First-principles data

Calculations on Bi₄Te₂Se in #166 with Meep, on r²SCAN+D4 yield a wire grid polarizer contrast ratio at 248 nm of 14.0 dB and a wire-grid transmission for the passed polarisation at 248 nm of 44 %.
Calculations on SrHg2In2 in I4/mmm with Meep, on r²SCAN+rVV10 yield a wire grid polarizer contrast ratio at 248 nm of 15.6 dB and a wire-grid transmission for the passed polarisation at 248 nm of 47 %.
Calculations on xifengite (Fe₅Si₃) with Meep, on r²SCAN yield a wire grid polarizer contrast ratio at 248 nm of 40.0 dB and a wire-grid transmission for the passed polarisation at 248 nm of 43 %.
Calculations on GaCrSe3 in Pnma with Meep, on r²SCAN with the gap of HSE06 yield a wire grid polarizer contrast ratio at 248 nm of 34.2 dB and a wire-grid transmission for the passed polarisation at 248 nm of 44 %.
Calculations on osmium (Os) in #194 with Meep, on r²SCAN yield a wire grid polarizer contrast ratio at 248 nm of 33.5 dB and a wire-grid transmission for the passed polarisation at 248 nm of 60 %.
Calculations on Sr2FeO3 in Immm with Meep, on r²SCAN with the gap of HSE06 yield a wire grid polarizer contrast ratio at 248 nm of 18.0 dB and a wire-grid transmission for the passed polarisation at 248 nm of 56 %.
Calculations on α-MnMoO4-type CrVO4 in C2/m with Meep, on r²SCAN+U with the gap of HSE06 yield a wire grid polarizer contrast ratio at 248 nm of 21.3 dB and a wire-grid transmission for the passed polarisation at 248 nm of 51 %.
With Meep, on r²SCAN, we obtain for Ga7Pb2 in P-31m a wire grid polarizer contrast ratio at 248 nm of 18.2 dB and a wire-grid transmission for the passed polarisation at 248 nm of 63 %.
With Meep, on r²SCAN, we obtain for the copper manganese telluride Cu₂MnTe₃ in #44 a wire grid polarizer contrast ratio at 248 nm of 47.1 dB and a wire-grid transmission for the passed polarisation at 248 nm of 41 %.
Calculations on terbium orthoferrite (TbFeO₃) in #148 with Meep, on r²SCAN+U with the gap of HSE06 yield a wire grid polarizer contrast ratio at 248 nm of 18.4 dB and a wire-grid transmission for the passed polarisation at 248 nm of 55 %.
With Meep, on r²SCAN with the gap of HSE06, we obtain for SrAgAs in P63/mmc a wire grid polarizer contrast ratio at 248 nm of 26.3 dB and a wire-grid transmission for the passed polarisation at 248 nm of 44 %.
Calculations on ZrNi4Zn in F-43m with Meep, on r²SCAN yield a wire grid polarizer contrast ratio at 248 nm of 28.6 dB and a wire-grid transmission for the passed polarisation at 248 nm of 49 %.
With Meep, on r²SCAN+rVV10, we obtain for intermetallic Sc₂Mg₂Co in #139 a wire grid polarizer contrast ratio at 248 nm of 17.7 dB and a wire-grid transmission for the passed polarisation at 248 nm of 45 %.
With Meep, on r²SCAN, we obtain for MnFe4Ga in P-1 a wire grid polarizer contrast ratio at 248 nm of 22.5 dB and a wire-grid transmission for the passed polarisation at 248 nm of 45 %.
With Meep, on r²SCAN, we obtain for the gallium germanide Ga₇Ge₂ in #162 a wire grid polarizer contrast ratio at 248 nm of 20.4 dB and a wire-grid transmission for the passed polarisation at 248 nm of 74 %.
Calculations on Sc4HfN4 in R-3m with Meep, on r²SCAN yield a wire grid polarizer contrast ratio at 248 nm of 30.3 dB and a wire-grid transmission for the passed polarisation at 248 nm of 46 %.